{"compound": "CaZnRh4O8", "space_group": "F-43m", "method": "DFT-PBE", "density [g/cm³]": 6.298, "mean distance to the nearest neighbour [Å]": 2.067, "lattice constant a [Å]": 8.795, "mean distance from the Ca site to its 4 nearest neighbours [Å]": 2.192}
{"compound": "InBSH4", "space_group": "F-43m", "method": "DFT-PBEsol", "density [g/cm³]": 3.956, "mean distance to the nearest neighbour [Å]": 1.655, "lattice constant a [Å]": 6.476, "mean distance from the H site to its first shell of neighbours [Å]": 1.241}
{"compound": "TaCrN2", "space_group": "P3m1", "system": "ferromagnetic (0001) planes stacked antiferromagnetically", "method": "DFT-PBEsol", "density [g/cm³]": 9.508, "mean distance to the nearest neighbour [Å]": 1.909}
{"compound": "MoN", "space_group": "P6_3mc", "method": "DFT-PBEsol", "density [g/cm³]": 7.901, "mean distance to the nearest neighbour [Å]": 1.970, "lattice constant a [Å]": 2.935, "lattice constant c [Å]": 6.196, "mean distance from the Mo site to its 4 nearest neighbours [Å]": 2.019, "experiment": "MoN (hexagonal): density 9.2 g/cm³ (298 K)"}
{"compound": "Cr2OSeBr2", "space_group": "Pmm2", "method": "rev-vdW-DF2", "density [g/cm³]": 4.816, "mean distance to the nearest neighbour [Å]": 2.315, "lattice constant a [Å]": 3.373, "lattice constant b [Å]": 4.795, "lattice constant c [Å]": 7.649, "mean distance from the Se site to its 4 nearest neighbours [Å]": 2.438}
{"compound": "HfVN2", "space_group": "P4/mmm", "system": "ferromagnetic (001) planes stacked antiferromagnetically", "method": "DFT-PBEsol", "density [g/cm³]": 10.52, "mean distance to the nearest neighbour [Å]": 2.163}
{"compound": "pyrochlore Cd2Ru2O7", "method": "DFT-PBEsol", "density [g/cm³]": 6.980, "mean distance to the nearest neighbour [Å]": 1.987, "lattice constant a [Å]": 10.09, "mean distance from the Ru site to its 6 nearest neighbours [Å]": 1.914}
{"compound": "RbCs4F3Br2", "space_group": "P4/mmm", "method": "DFT-PBE", "density [g/cm³]": 4.484, "mean distance to the nearest neighbour [Å]": 3.365, "lattice constant a [Å]": 3.911, "lattice constant c [Å]": 20.18, "mean distance from the F site to its first shell of neighbours [Å]": 3.495}